r2SCAN+SOC predicts that MgSc5Pt4 [P4/mmm] (remark: doubtful) has a mean density of states in a window of roughly ±0.2 eV centred on EF of 0.601 states/eV per atom.

rMS-RPBEl gives MgAg3ZnGa [P21/m] a mean density of states in a window of roughly ±0.4 eV centred on EF of 0.271 states/eV per atom.

HSE gives Hf3TaSiGe [Aem2] a V/N of 18 Å³/atom.

SevenNet-0 (machine-learned potential) predicts that La2Y2Sn2O [I4/mmm] has a V/N of 27 Å³/atom.

mTASK gives the (110) surface plane of RuRh₂Pd [#123] (7.6 Å film) a mean density of states in a window of roughly ±0.2 eV centred on EF of 1.143 states/eV per atom.

HISS gives In₂Ga₂BAs₅ [#119] a computed Eg^dir of 0.898 eV and a reciprocal of the direction-averaged inverse hole effective mass of 0.137 m_e.

r²SCAN gives Cd₄ZnTe₅ [#8] a V/N of 34 Å³/atom.

HSE gives the (112̄0) surface plane of SrLaAsS [#160] (6.5 Å film) an ionization energy of 3.8 eV.